With r²SCAN, we obtain for Ir₈SiAs₂₃ [Pm] a volume of 19.2 Å³ per atom.

With r2SCAN+rVV10, we obtain for Sc₅As₃ [Pnma] a volume of 19.6 Å³ per atom.

With r2SCAN+rVV10, we obtain for Y₃₀Sn₆Te₃₀S [P1] (no spin) a volume of 31.2 Å³ per atom.

With r²SCAN, we obtain for Gd₃BiMo₆O₂₄ [P1] a volume of 13.9 Å³ per atom.

With r2SCANh, we obtain for Bi₃InO₆ [R-3] a volume of 16.5 Å³ per atom.

With r²SCAN, we obtain for RbBi₄Se₇ [C2/m] a volume of 33.7 Å³ per atom.

Calculations on MnBe₂Si [R3m] with PBEsol yield a volume of 10.1 Å³ per atom.

With r2SCAN+rVV10, we obtain for HfZr₂O [Pnna] a volume of 17.6 Å³ per atom.

With r²SCAN, we obtain for Sr₈GaAl₁₁O₂₄Se₂ [P-4] a volume of 17.7 Å³ per atom.

Calculations on Nb₃Be₂B₂ [Immm] with PBEsol yield a volume of 11.1 Å³ per atom.

With r2SCAN+rVV10, we obtain for K2MgZnF6 [P4/mmm] a volume of 12.7 Å³ per atom.

With r2SCAN+rVV10, we obtain for Y₆GaTe₃Se₂ [C2/m] a volume of 26.8 Å³ per atom.

Calculations on SrCd₂Cl₆ [Pbcn] with r²SCAN yield a volume of 26.0 Å³ per atom.

With r2SCAN+U, we obtain for Ca8YCr7F40 [P-1] a volume of 14.5 Å³ per atom.

With r²SCAN, we obtain for Rb₅O₂F [Cmcm] a volume of 31.9 Å³ per atom.

With r²SCAN, we obtain for Mg₆Ge₂Si [Immm] a volume of 21.3 Å³ per atom.